Calculated properties

B2 RuAl, (001) in-plane biaxial strain of +1.2% / DFT (PBE) / density of states N(E) averaged over approximately E_F ± 0.2 eV: 0.809 states/eV per atom / mean magnitude of the group velocity on the Fermi surface: 5.447 10⁵ m/s / elastic strain energy: 3.924 meV atom⁻¹ / mean in-plane normal stress in the tension-positive convention: 3.774 GPa
Zr3MoC4 in C2/m, +3% uniaxial strain along [001] / revPBE / density of states N(E) averaged over approximately E_F ± 0.2 eV: 0.360 states/eV per atom
ReSSe in No. 186, at 3 GPa / r2SCAN+rVV10 / density of states N(E) averaged over approximately E_F ± 0.2 eV: 0.675 states/eV per atom
TaSiC2 in No. 160, uniaxially strained by -2.4% along [1-100] / DFT-LDA / density of states N(E) averaged over approximately E_F ± 0.2 eV: 0.402 states/eV per atom / mean magnitude of the group velocity on the Fermi surface: 3.623 10⁵ m/s
Ag3Cu3Sn2 in No. 25, (001) in-plane biaxial strain of +0.75% / PW91 / density of states N(E) averaged over approximately E_F ± 0.2 eV: 0.256 states/eV per atom
EuZn3 in No. 225 / DFT (PBEsol) (remark: doubtful) / density of states N(E) averaged over approximately E_F ± 0.2 eV: 0.788 states/eV per atom / spin polarization around the Fermi energy: 63.58 %
WP in No. 194 / DFT (PBEsol) / density of states N(E) averaged over approximately E_F ± 0.2 eV: 0.369 states/eV per atom / mean magnitude of the group velocity on the Fermi surface: 7.012 10⁵ m/s / G_H: 161.1 GPa / polycrystalline Young's modulus (Hill): 400.2 GPa / relative energy E_rel vs. the WC-type polymorph: 66.39 meV atom⁻¹ / polycrystalline Poisson's ratio ν (Hill average): 0.242
VTiO3 in No. 221, at 4 GPa / DFT (PBEsol) / density of states N(E) averaged over approximately E_F ± 0.2 eV: 0.750 states/eV per atom / spin polarization around the Fermi energy: 98.78 % / maximum site-projected spin moment: 2.709 μ_B
hcp Zn in No. 194, (11-20)-plane biaxial strain: +2.25%, cell clamped out of plane / vdW-DF / density of states N(E) averaged over approximately E_F ± 0.2 eV: 0.231 states/eV per atom / mean magnitude of the group velocity on the Fermi surface: 12.70 10⁵ m/s / elastic strain energy: 11.51 meV atom⁻¹ / mean in-plane normal stress in the tension-positive convention: 3.875 GPa
CoPt in No. 51 / DFT (PBEsol) / density of states N(E) averaged over approximately E_F ± 0.2 eV: 1.047 states/eV per atom / mean magnitude of the group velocity on the Fermi surface: 3.170 10⁵ m/s / spin polarization around the Fermi energy: -58.29 % / G_H: 92.28 GPa / polycrystalline Young's modulus (Hill): 246.7 GPa / maximum site-projected spin moment: 1.863 μ_B [measured: CoPt (CuAuI type, P4/mmm): ordered moment 1.6 μB (for Co, ordered); CoPt (phase not stated): Young's modulus 196.13 GPa (tempered after quenching, partly ordered)]
ScTaB4 in Pmmm, -1.5% biaxial strain in the (001) plane / DFT-LDA / density of states N(E) averaged over approximately E_F ± 0.2 eV: 0.115 states/eV per atom
A15 Mo3Ge in Pm-3n / SCAN / density of states N(E) averaged over approximately E_F ± 0.2 eV: 0.487 states/eV per atom